Compound	Space group	Method	Valence-band separation E_v1 − E_v2 [eV]
CaAgTeBr	R-3m	r2SCAN+rVV10	0.00
SrAu2P4	Fddd, orthorhombic	r²SCAN	1.25
ordered AgGe0.5Si0.5S2	Pmn21, orthorhombic	r²SCAN	0.00
RaS	Fm-3m, cubic	r2SCAN+rVV10	0.00
Li2SrPbO4	I-42m, tetragonal	r²SCAN	0.00
AgZnF5	C2/c, monoclinic	r²SCAN	0.65
Li8N2Po	I41md	r²SCAN	0.00
PbAc3Ga5O14	P321, trigonal	r²SCAN	0.00
C9H17NO6	P21, monoclinic	r2SCAN+rVV10	0.00
RuAs4	P-1, triclinic	r²SCAN	0.18
ilmenite-type NaNbO3	R-3, rhombohedral	r²SCAN	0.00
C14H10Cl2N4	C2/c, monoclinic	r2SCAN+rVV10	0.00
C10H7BF2N2O2	P-1, triclinic	r2SCAN+rVV10	0.22
MgZnGe2O6	C2/c	r²SCAN	0.00
RuTe2	Pa-3, cubic	r²SCAN	0.00
tetragonal YOF	-	r²SCAN	0.20